Simulation summary

Formula	System	Functional	Remark	Reaction enthalpy at 298 K [eV]
reaction NiCp(NO)(g) + 1/2 Si2Cl6(g) + 9/2 H2(g) → NiSi(s) + CpH(g) + 3 HCl(g) + NH3(g) + H2O(g)	-	CCSD(T) with measured sublimation enthalpies and rev-vdW-DF2's formation energy of the solid	-	-2.12
reaction MoCp2Cl2(g) + 2/3 BH3(g) → Mo(s) + 2 CpH(g) + 2/3 BCl3(g)	-	ωB97M-V with measured sublimation enthalpies	this method missed its lab check	-1.08
reaction 1/2 [Al(CH3)2Cl]2(g) + 1/4 [CuCl]4(g) → Cu(s) + Al(CH3)Cl2(g) + CH3(g)	-	CCSD(T) with measured sublimation enthalpies	-	1.52
reaction 5/3 AlH3(N(CH3)3)(g) + WCl5(g) → W(s) + 5/3 AlCl3(g) + 5/3 N(CH3)3(g) + 5/2 H2(g)	-	ωB97M-V with measured sublimation enthalpies	this method missed its lab check	-5.25
reaction Ni(tmeda)Cl2(g) + 2 AlH3(N(CH3)3)(g) → Ni(s) + 2 AlCl(g) + 2 N(CH3)3(g) + 2 C2H2(g) + 2 HCN(g) + 8 H2(g)	tmeda: tetramethylethylenediamine	CCSD(T) with measured sublimation enthalpies	-	10.26
the reaction TiI4(g) + 6 SiH2Cl2(g) → TiSi2(s) + 4 SiHCl3(g) + 2 H2(g) + 4 HI(g)	-	ωB97M(2) with measured sublimation enthalpies and rev-vdW-DF2's formation energy of the solid	the same calculation in ωB97M-V missed its lab check	1.94
W(CH3)6(g) + 2 SiH4(g) → WSi2(s) + 4 H2(g) + 6 CH3(g)	-	CCSD(T) with measured sublimation enthalpies and rev-vdW-DF2's formation energy of the solid	-	4.72
reaction Ir(CH2CHCH2)(CO)3(g) + 1/4 O2(g) → Ir(s) + CH2CCH2(g) + 3 CO(g) + 1/2 H2O(g)	-	ωB97M(2) with measured sublimation enthalpies	the same calculation in ωB97M-V missed its lab check	1.99